DFT results

According to r2SCAN+rVV10, orthorhombic Na₃PS₂Se₂ [Fmm2, #42] has a calculated direct gap Eg^dir of 1.91 eV.